DFT results

rhombohedral ZnMgO2 (R-3m, #166), under biaxial strain of -1.6% in the (0001) plane | DFT (PBE) | volume 9.7 Å³ per atom